* V2SiMoC4 [P3m1]: PBEsol elastic stiffness c33 347.2 GPa, elastic stiffness c44 44.36 GPa, ν_VRH 0.375, longitudinal wave velocity of the polycrystalline aggregate 7.688 km/s, transverse elastic wave velocity in the polycrystal 3.438 km/s, θD^el 514.3 K
* RhCa2 [I4/mcm, #140]: PBEsol elastic stiffness c33 86.47 GPa, elastic stiffness c44 15.48 GPa, polarization-averaged intraband plasma energy 4.338 eV, basal-plane Drude plasma energy ħω_p 3.929 eV, intraband plasma frequency ωp (E ∥ c) 5.060 eV, mean ρ0 × λ over crystal directions 15.10 10⁻¹⁶ Ω m²
* Rh2CuYC [P4/mmm, #123]: PBEsol elastic stiffness c33 222.4 GPa, elastic stiffness c44 21.81 GPa, ν_VRH 0.398, longitudinal wave velocity of the polycrystalline aggregate 5.257 km/s, transverse elastic wave velocity in the polycrystal 2.164 km/s, θD^el 303.4 K
* Ba2SeF2 [I4/mmm]: LDA elastic stiffness c33 89.62 GPa, elastic stiffness c44 18.71 GPa, ν_VRH 0.306, longitudinal wave velocity of the polycrystalline aggregate 3.900 km/s, transverse elastic wave velocity in the polycrystal 2.062 km/s, θD^el 241.4 K
* In3Ti4 [P6/mmm, #191]: HSE06 elastic stiffness c33 209.6 GPa, elastic stiffness c44 77.00 GPa, ν_VRH 0.212, longitudinal wave velocity of the polycrystalline aggregate 5.605 km/s, transverse elastic wave velocity in the polycrystal 3.389 km/s, θD^el 418.9 K
* Mg3Ir2Rh [P4/mmm, #123]: HSE06 elastic stiffness c33 231.1 GPa, elastic stiffness c44 97.00 GPa, ν_VRH 0.265, longitudinal wave velocity of the polycrystalline aggregate 4.936 km/s, transverse elastic wave velocity in the polycrystal 2.790 km/s, θD^el 377.3 K
* IrNiCuAl3 [P4mm]: PBEsol elastic stiffness c33 246.8 GPa, elastic stiffness c44 122.7 GPa, polarization-averaged intraband plasma energy 4.487 eV, basal-plane Drude plasma energy ħω_p 5.033 eV, intraband plasma frequency ωp (E ∥ c) 3.119 eV, mean ρ0 × λ over crystal directions 17.89 10⁻¹⁶ Ω m²
* AlGa2InP4 [I-4, #82]: r2SCAN elastic stiffness c33 127.6 GPa, elastic stiffness c44 63.70 GPa, ν_VRH 0.253, empirically predicted hardness HV 7.496 GPa, longitudinal wave velocity of the polycrystalline aggregate 6.198 km/s, transverse elastic wave velocity in the polycrystal 3.566 km/s
* BaAg2AuZn [I4mm]: PBEsol elastic stiffness c33 90.54 GPa, elastic stiffness c44 22.07 GPa, polarization-averaged intraband plasma energy 4.833 eV, basal-plane Drude plasma energy ħω_p 4.665 eV, intraband plasma frequency ωp (E ∥ c) 5.152 eV, mean ρ0 × λ over crystal directions 15.68 10⁻¹⁶ Ω m²
* BaTeWO6 [P3, #143]: r2SCAN elastic stiffness c33 40.89 GPa, elastic stiffness c44 27.77 GPa, ν_VRH 0.338, longitudinal wave velocity of the polycrystalline aggregate 3.398 km/s, transverse elastic wave velocity in the polycrystal 1.683 km/s, θD^el 221.7 K
* Cd3Pt2 [P-3m1, #164]: HSE06 elastic stiffness c33 213.1 GPa, elastic stiffness c44 23.98 GPa, ν_VRH 0.382, longitudinal wave velocity of the polycrystalline aggregate 3.447 km/s, transverse elastic wave velocity in the polycrystal 1.504 km/s, θD^el 186.3 K
* Ti2CuAl9 [P-3m1]: PBEsol elastic stiffness c33 203.3 GPa, elastic stiffness c44 56.53 GPa, ν_VRH 0.239, longitudinal wave velocity of the polycrystalline aggregate 7.394 km/s, transverse elastic wave velocity in the polycrystal 4.330 km/s, θD^el 575.9 K